First-principles data

| Compound | System | Functional | Remark | Result |
|---|---|---|---|---|
| Cl on O's site in amorphous In-Ga-Zn oxide (In:Ga:Zn = 4:1:1) | mean over sites | DFT-HSE06 | a learned potential made the glass; not checked against measurements; the sites that gave a value needn't be typical | reaction energy for filling the oxygen vacancy with ½Cl2 (charge state +2 → +1, Fermi level at the CBM, negative if favorable) -1.05 eV |
| F_O defect in a-Ga-Zn-O (Ga/Zn = 1/1) | site: O, original bond lengths: O–Ga 1.85 and 1.89 Å, O–Zn 2.12 and 2.25 Å | DD-PBE0 | a learned potential made the glass; not checked against measurements; one site in one model | reaction energy for filling the oxygen vacancy with ½F2 (charge state 0 → +1, Fermi level at the CBM, negative if favorable) -3.59 eV; reaction energy for filling the oxygen vacancy with ½F2 (charge state +2 → +1, Fermi level at the CBM, negative if favorable) -5.67 eV |
| F_O defect in a-Ga-Zn-O (Ga/Zn = 1/5) | O site, originally CN = 4 with r(O–Zn) = 1.93, 1.95, 1.95, 2.02 Å | HISS | a learned potential made the glass; not checked against measurements; one site in one model | reaction energy for filling the oxygen vacancy with ½F2 (charge state +2 → +1, Fermi level at the CBM, negative if favorable) -6.40 eV |